Within DD-r2SCANH+SOC, delafossite LaCuO2 in R-3m, no. 166 (+0.8% biaxial strain in the (10-10) plane) is found to have a calculated smallest direct gap of 4.570 eV.
RaCaScSbO6 in F-43m, no. 216 was studied in PBEsol, where its volume equals 13.5 Å³ per atom.
Within HSE06, Pb2CdBr6 in P-31m, no. 162 is found to have a calculated band gap of 3.68 eV.
K2NaSmCl6 in Fm-3m, no. 225 was studied in r2SCAN, where its volume equals 30.4 Å³ per atom.
Within PBEsol, CaGe4O4 in I41/amd, no. 141 (remark: doubtful: two programs disagree under PBEsol) is found to have a density of states within about 0.4 eV of the Fermi level of 0.359 states/eV per atom.
Within PBEsol, PbSnZnSe3 in P21/m, no. 11 is found to have a volume of 26.9 Å³ per atom.
AgInBi in R3m, no. 160 was studied in optB88-vdW, where its density of states within about 0.2 eV of the Fermi level equals 0.402 states/eV per atom.
Within LDA, Ru2NiAl in P4/mmm is found to have a volume of 12.2 Å³ per atom.